First-principles data

| Compound | Symmetry | Functional | Remark | Result |
|---|---|---|---|---|
| wurtzite AlAs | - | DFT-LDA | doubtful: it includes the strain energy of another functional's geometry | energy difference ΔE with respect to the zincblende phase 5.31 meV atom⁻¹ |
| Ba1 O1 Te1 Zn1 | P3m1, #156 | DFT-LDA | - | V/N 24.0 Å³/atom |
| Cd1 Pb2 S1 Te2 | P-3m1, #164 | PET-OMat-S (machine-learned potential) | - | V/N 30.3 Å³/atom |
| Se1 Zn1 | P6222, #180 | rVV10 | - | highest Gamma-point phonon wavenumber of the calculated cell 213.1 cm⁻¹ |